DFT results

[PET-OMAD-S (machine-learned potential)] L10 PdPt: vt (polycrystal) = 1.812 km/s, elastic-constant Debye temperature TD = 248.9 K
[DFT-PBEsol] ordered ZnS0.5Te0.5 in R3m, rhombohedral, [0001] axis strained uniaxially by -0.5%: vt (polycrystal) = 2.306 km/s, elastic-constant Debye temperature TD = 268.4 K
[DFT-PBEsol] Tl2Bi2TeSe3 in Cm, monoclinic: vt (polycrystal) = 1.621 km/s, elastic-constant Debye temperature TD = 172.9 K
[PET-OMAD-S (machine-learned potential)] Sn3PbSe4 in Pm-3m, cubic: vt (polycrystal) = 1.793 km/s, elastic-constant Debye temperature TD = 199.2 K
[PET-OMAD-S (machine-learned potential)] Zr3TaC4 in Pm-3m, cubic: vt (polycrystal) = 4.312 km/s, elastic-constant Debye temperature TD = 617.8 K
[DFT-PBEsol] ordered K0.5Li0.5Br in P4/mmm, tetragonal: vt (polycrystal) = 1.882 km/s, elastic-constant Debye temperature TD = 203.6 K
[DFT-PBEsol] ordered K2Se0.5S0.5 in P4/mmm, tetragonal: vt (polycrystal) = 2.096 km/s, elastic-constant Debye temperature TD = 214.0 K
[DFT-PBEsol] ordered Sr0.5Ca0.5Te in P4/mmm, tetragonal: vt (polycrystal) = 2.228 km/s, elastic-constant Debye temperature TD = 227.8 K
[PET-OMAD-S (machine-learned potential)] TaTiAl6 in Cmmm, orthorhombic: vt (polycrystal) = 4.112 km/s, elastic-constant Debye temperature TD = 540.6 K
[DFT-PBEsol] ordered KI0.5Br0.5 in P4/mmm, tetragonal: vt (polycrystal) = 1.517 km/s, elastic-constant Debye temperature TD = 147.8 K
[DFT-PBEsol] Hf3NbC4 in Pm-3m, cubic: vt (polycrystal) = 4.177 km/s, elastic-constant Debye temperature TD = 601.8 K
[PET-OMAD-S (machine-learned potential)] TaTiRh6 in Fm-3m: vt (polycrystal) = 3.358 km/s, elastic-constant Debye temperature TD = 461.9 K